Calculated properties

## the reaction Ir(acac)3* → Ir(CH3C(O)CC(CH3)O)(acac)2* + H* on Ir(211) precovered with 5.5 O per nm², 1.82 nm² cell, acac: acetylacetonate
optB88-vdW//rev-vdW-DF2 results
remark: the same calculation in rev-vdW-DF2 missed its lab check on clean surfaces' barriers; the layer rearranges into a higher form than its reference, and a lower one may exist; the search may have missed a lower arrangement of the layer; any barrier to entering the layer is left out
transition-state energy referenced to the vapor-phase reactant: -1.02 eV

## the reaction N2H4* → 2 NH2* on Ru(0001) precovered with 1.9 (MeCp) per nm², 1.59 nm² cell
optB88-vdW//rev-vdW-DF2 results
remark: the same calculation in rev-vdW-DF2 missed its lab check on clean surfaces' barriers; any barrier to entering the layer is left out
transition-state energy referenced to the vapor-phase reactant: -0.85 eV

## reaction Rh(MeCp)(chd)* → Rh(chd)* + (MeCp)* on Rh(111) precovered with 1.3 (MeCp) per nm², 1.57 nm² cell, chd: 1,3-cyclohexadiene
optB88-vdW//rev-vdW-DF2 results
remark: the same calculation in rev-vdW-DF2 missed its lab check on clean surfaces' barriers; any barrier to entering the layer is left out; the saddle is mainly another motion than the bond's breaking
transition-state energy referenced to the vapor-phase reactant: -0.48 eV

## the reaction AlH3(N(CH3)3)* → AlH3* + N(CH3)3* on Mo(110) precovered with 2.3 acac per nm², 1.75 nm² cell, acac: acetylacetonate
RPBE//rev-vdW-DF2 results
remark: the layer has a lower arrangement that the search missed; only an estimate, as no saddle converged
transition-state energy referenced to the vapor-phase reactant: -0.57 eV